First-principles data

Compound; Symmetry; Method; Result
Co(PF6)2; P-1; r2SCAN+U+rVV10; "electrons per atom (filled shells, Co 3d) 7.1; band centre from the valence band top (filled shells, Co 3d) -1.95 eV; electrons per atom (filled shells, P 3p) 0.8; band centre from the valence band top (filled shells, P 3p) -6.73 eV; electrons per atom (filled shells, F 2p) 5.5; band centre from the valence band top (filled shells, F 2p) -3.58 eV"
tetragonal SrAl4; I4/mmm; r²SCAN; "colour CIELAB (L*) 82; colour CIELAB (a*) 1; colour CIELAB (b*) -5; colour CIELAB (C*) 5"
Rb2Au2P2S6; C2/m; r2SCAN+rVV10; volume 25 Å³ per atom
monoclinic SnIrS; P21/c; r2SCAN shifted to the HSE06 gap; "refractive index at 589 nm (along b) 4.33; refractive index at 589 nm (at 10° from a) 4.49; refractive index at 589 nm (nearly perpendicular to the ab plane) 4.65"
triclinic C3H12N12O2; P-1; r2SCAN+rVV10; "electrons per atom (filled shells, C 2p) 2.3; band centre from the valence band top (filled shells, C 2p) -5.80 eV; electrons per atom (filled shells, H 1s) 0.5; band centre from the valence band top (filled shells, H 1s) -6.55 eV; electrons per atom (filled shells, O 2p) 4.5; band centre from the valence band top (filled shells, O 2p) -2.95 eV"
monoclinic Sc6As5S; C2/m; r²SCAN; "electrons per atom (filled shells, Sc 3d) 1.8; band centre from the Fermi level (filled shells, Sc 3d) -3.08 eV; electrons per atom (filled shells, As 4s) 1.6; band centre from the Fermi level (filled shells, As 4s) -11.21 eV; electrons per atom (filled shells, As 4p) 4.1; band centre from the Fermi level (filled shells, As 4p) -3.11 eV"
La2MoC2; Pnma; r²SCAN; "unscreened plasma energy of free electrons 2.48 eV; least unscreened plasma energy over polarisations 2.07 eV; lowest plasmon 12.27 eV; sunlight absorbed by an opaque piece 52 %; daylight through a 10 nm film 37 %; width of hyperbolic range 0.00 eV"
VRh2; Pnma; r²SCAN; "states at the Fermi level per eV per atom of its element (V 3d) 0.86; states at the Fermi level per eV per atom of its element (Rh 4d) 0.64"
trigonal KMo(SO4)2; P-3; HSE; calculated band gap 4.0 eV
LaMg2Ag2Sn2; R-3m; r²SCAN; mean interband ε2 from 800 to 2500 nm 13
rhombohedral Sc4PdPt2Zn; R-3m; r²SCAN; "interband ε2 (3 eV) 5.3; interband ε2 (5 eV) 13"
triclinic C11H9N3O; P-1; r2SCAN+rVV10 shifted to the HSE06 gap; "onset of direct absorption at 1 per μm 3.54 eV; calculated onset above band gap 0.04 eV; onset of direct absorption at 10 per μm 3.66 eV; direct absorption at 589 nm 0.00 per μm; efficiency of an ideal solar cell 0.5 μm thick by direct absorption 1.1 %"